Computed values

We ran HSE06 on r²SCAN geometries on bulk ZnTe (F-43m) in which 3.12% of the tellurium sites are occupied by bromine (impurity density 5.6×10²⁰ cm⁻³) (ordered neutral dopants, r2SCAN+rVV10 lattice parameters of the pristine host, spin-orbit coupling neglected) (remark: not checked against measurements) and found that its EV(doped) − EV(undoped) with the host cores aligned is -0.071 eV, its spectral weight retained by the valence band edge is 97 %, its Br character of the VBM is 0.6 %, its doping-induced conduction band edge shift (aligned at the host cores) is -0.241 eV, its band-unfolding weight of the CBM state is 74 % and its Br character at the bottom of the conduction band is 3.4 %.

We ran r2SCAN on a Zn atom (bonded to 4 O; 3.85 Å from the defect) at an O vacancy with one H 3.5 Å away (charge -1; as H on metal; the missing O was bonded to 1 In, 1 Ga and 1 Zn; the metals nearest to the vacant site are Zn at 1.7 Å, In at 1.9 Å, In at 2.4 Å, Zn at 3.3 Å and In at 3.4 Å) in amorphous 2:1:2 indium-gallium-zinc oxide (remark: not checked against measurements; a learned potential made the glass; it may ionize in a larger cell; metals trap two of the electrons, and in HSE06 such forms are almost never as stable as charge +1; without the cell's charged background, about 0.2 eV higher per unit of positive charge; with the core hole its sign may differ) and found that its initial-state zinc 1s core-electron binding energy minus its mean value in the film without defects is 0.09 eV and its initial-state Zn 1s core-level shift (CLS) from the same atom's binding energy in the pristine structure is -0.12 eV.

We ran PBEsol + Kubo-Greenwood on randomly placed Ti vacancies in Ti5Si3 (P63/mcm) (6.2 per 100 lattice sites, or 10% of the Ti sites, begun with parallel moments, atoms at rest, averaged over directions, two spin channels in parallel) (remark: spin mixing could raise it; the host has few or slow carriers, so it may be off severalfold; relaxed without spin) and found that its residual resistivity ρ0 is 246 μΩ·cm and its residual resistivity per unit defect concentration is 39 μΩ cm per % of sites.

When the product complex of the gas-phase ligand exchange TiHI3 + SiH4 → TiH2I2 + SiH3I (singlet) is calculated with PBE0-D3(BJ)//ωB97X-D3(BJ) (remark: not checked against measurements), the ΔH_298 with respect to the isolated reactants is 65.0 kJ mol⁻¹.